Computed values

Task: estimate the harmonic transition-state theory on RPBE//rev-vdW-DF2 result for the H-transfer step from adsorbed Mo(OH) to the Mo(321) surface, Mo(OH)* → MoO* + H*.
Answer: 200 °C forward rate constant, log10(k/s⁻¹) 5.5, 300 °C forward rate constant, log10(k/s⁻¹) 6.8, 400 °C forward rate constant, log10(k/s⁻¹) 7.8 and log10(k_rev/s⁻¹) at 300 °C, per site at unit coverages -4.4

Task: estimate the rev-vdW-DF2//r²SCAN+rVV10 result for the reaction HfCpCl3 → Hf(C5H5)Cl2* + Cl* (HfCpCl3 = trichloro(cyclopentadienyl)hafnium) at a full inhibitor layer of aniline (bound by aniline → C6H6N* + ½ H2; 1.9 per nm²), less one molecule per cell, on bare Ru(0001) (1.57 nm² cell) (remark: not checked against measurements; an unconfirmed saddle).
Answer: transition-state energy relative to the separated reactants -2.24 eV and inhibitor-induced shift in transition-state energy (inhibited minus uninhibited surface, each at its best site) 0.15 eV

Q: What does B3LYP-D4/C-PCM give for the first transition state in the aqueous cleavage of the Si-N bond of Si(OSi(OH)3)(OH)2-NHSiH3 (a cluster model of nitride with silica on it) by HF (3 further explicit waters, etchant at 1 mol/L, associative path; at this point: Si-F forms)?
A: The Si–N distance to the leaving group is 1.871 Å, the modulus of the imaginary frequency ωi is 165 1/cm, the internuclear distance of the nascent Si–F bond is 2.395 Å and the entering group–reaction centre–leaving group angle is 179 deg.

Q: What does B2GP-PLYP-D3(BJ)//ωB97X-D3(BJ) give for the electron-induced heterolytic cleavage AsOI2 → AsOI⁺ + I⁻ in the gas phase (remark: not checked against measurements)?
A: The minimum energy thermochemically required for the reaction at 0 K is 6.86 eV.